| crystal | space group | system | lab value | method | remark | result |
|---|---|---|---|---|---|---|
| CoNiSi4 | #12 | (001) biaxial strain, ε = +0.75% | - | PBEsol | - | longest distance from Si to its first shell of neighbours 2.698 Å; strain normal to the (001) plane -0.741 % |
| Ba2CdGe2O7 | #113 | - | - | PET-MAD-S 1.6 (machine-learned potential) | - | volume 17 Å³/atom |
| YInAlN3 | P3m1 | -2% biaxial strain in the (0001) plane | - | PBEsol | doubtful | hole mass (harmonic mean over directions) 0.704 m_e |
| MgAg2In | Fm-3m | - | - | r2SCAN | - | density of states at the Fermi level 0.196 states/eV per atom; mean Fermi velocity 14.65 10⁵ m/s |
| CdZnSnO4 | #26 | P = 4 GPa | - | PBE | - | electron effective mass 0.15 m_e |
| K4CdAs2 | #166 | - | - | HSE06@PBE | - | calculated band gap 1.2 eV |
| SnGe2SiO8 | #12 | (001) biaxial strain, ε = -1% | - | PBEsol | - | calculated smallest direct gap 2.005 eV |
| HgCdSSe | #156 | - | - | r2SCAN+D3(BJ) | - | formation energy -0.5 eV/atom |
| PbGe9 | #44 | - | - | RPBE | - | volume 26 Å³/atom |
| MgHgZn2O4 | #156 | [0001], [1-100] shear strain component = +6.75% | - | PBEsol+D3(BJ) | - | calculated smallest direct gap 0.247 eV |
| Sn3Ge2Si | #8 | -1.2% uniaxial deformation along [100] | - | PET-MAD-S 1.6 (machine-learned potential) | - | energy relative to the unstrained cell 1.007 meV/atom; uniaxial stress, positive in tension -0.976 GPa |
| SnSi4C5 | #119 | - | - | PBE | without LO-TO splitting | highest zone-center phonon 861 cm-1 |
| MnAu3 | #65 | - | - | PBEsol | not the ground state | volume 16 Å³/atom |
| ScGaAlN3 | #107 | - | - | PET-MAD-S 1.6+D3(BJ) (machine-learned potential) | without LO-TO splitting | highest zone-center phonon 752 cm-1 |
| Heusler MnNi2Ge | - | +3% strain along the [001] axis, no transverse cell relaxation | - | PBE | - | density of states within about 0.2 eV of the Fermi level 0.672 states/eV per atom; mean Fermi velocity 3.996 10⁵ m/s; spin polarisation near the Fermi level -24.62 %; largest spin moment on one atom 3.329 μB |
| Cd5ZnO6 | #164 | (0001) biaxial strain, ε = +4.5% | - | PBEsol | - | strain normal to the (0001) plane -4.820 % |
| CaSc2Si2O8 | #165 | - | - | PET-OMat-S (machine-learned potential) | - | volume 15 Å³/atom |
| Al3NO3 | #166 | - | Al3NO3 (cubic, Fd-3m): density = 3.78 g/cm³ (calculated from lattice parameter) | PBEsol | - | lattice constant a 5.629 Å; lattice constant c 14.00 Å; density 3.707 g/cm³; mean distance to the nearest neighbour 1.854 Å; shortest distance from Al to its first shell of neighbours 1.819 Å; longest distance from Al to its first shell of neighbours 1.973 Å |
| cubic LaAlO3 | Pm-3m | -1.5% uniaxial strain along [110] | - | WC | - | electron effective mass 0.54 m_e |
| InCuSe | #67 | - | - | PBE+U | - | density of states at the Fermi level 0.216 states/eV per atom |
| In2SeS | #187 | (0001) biaxial strain, ε = -1.5% | - | PET-OMat-S+D3(BJ) (machine-learned potential) | - | energy relative to the unstrained cell 3.702 meV/atom; mean in-plane stress, positive in tension -1.459 GPa |
| IrMn | #123 | (001) biaxial strain, ε = -2.4% | - | SCAN | - | magnetic moment 0.0 μB/atom |
| ScFe6Sn6 | #191 | - | - | PBE | - | volume 17 Å³/atom |
| MoReS3Se | - | 2D sheet, biaxial strain ε_∥ = +1% | - | PBE | - | calculated band gap 0.0 eV |